Computed values

formula; symmetry; case; method; remark; result
AgGaTe2; I-42d; Be substituting for Ga, 1 in 8; PBEsol; -; substitution energy 0.49 eV
GeHfO₄; Cmmm; -; r2SCAN; -; "a 6.486 angstrom; length of lattice vector b 6.624 angstrom; unit-cell edge length c 3.044 angstrom; density 8.001 g/cm3; average distance from each atom to its closest neighbor 1.932 angstrom; shortest interatomic distance d_min 1.883 angstrom"
GeNi₅Sn; P4/mmm; point defect Sb_Ge, 1 out of 4; N12; -; substitution energy 0.64 eV
Cl₂Ti; C2/m; sheet, number of layers: 2; HSEsol; -; calculated energy band gap 0.92 eV
Cl₅Cs₂IrO(0 0 1) surface; Cmcm; 17.3 Å thick film; LDA; -; net spin moment 0.22 μ_B/atom
KAuC2; P4/mmm; (110) surface, 14.9 Å film; rVV10; -; calculated energy band gap 1.72 eV
Ca₂CuN₂; I4/mmm; -; optB88-vdW; -; density of electronic states g(E) within roughly 0.4 eV on either side of the Fermi level 0.612 states/eV per atom
Ge₃HfN₈Si₂; C2/m; neutral point defect Si_Ge (6-fold site), 28-atom supercell; DD-r²SCANH; -; "calculated largest Eg near the Fermi energy 2.450 eV; calculated energy gap between occupied and unoccupied states 2.450 eV"
Se₃Ti₂; P2₁/m; neutral point defect V_Se (3-fold site), 30-atom cell, Se-rich growth conditions; SevenNet-0 (machine-learned potential); -; defect formation energy 2.68 eV
Cs2CdNiF6; Fm-3m; -; HSE06; not the ground state; "G_VRH 32.50 GPa; aggregate Young's modulus Y (VRH) 83.89 GPa; C11 109.1 GPa; C12 45.51 GPa; C44 32.97 GPa; maximum site-projected spin moment 1.813 μ_B"
As₅Ga₃In₃Sb; Pmm2; -; HSE06; -; "calculated largest Eg near the Fermi energy 0.371 eV; calculated energy gap between occupied and unoccupied states 0.371 eV"
Ti2NbRu6Al3; P-3m1; Ta substituting for Nb, 1 in 4; HSE06; -; density of electronic states g(E) within roughly 0.4 eV on either side of the Fermi level 0.545 states/eV per atom
Ag₂AuCu₃Zn₈; Pm; -; PET-OMat-S (machine-learned potential); -; formation energy per atom -0.06 eV/atom
RbKTeBr4I2; Cm; -; HSE06; -; mixing energy relative to K₂TeBr₄I₂ and Rb₂TeBr₄I₂ in the C2/m structure 1.149 meV/atom
S₃Ti; P2₁/m; point defect In_S (site 1 of 3), 1 out of 24; rVV10; -; substitution energy 0.71 eV
BaSb₂SnZn; Cc; -; r2SCAN; -; "a 4.751 angstrom; length of lattice vector b 17.87 angstrom; unit-cell edge length c 7.489 angstrom"